We ran DFT (LDA) on Hf₃V₃GeSi₂ [P6̄2m] and found that its computed energy band gap is 0.00 eV.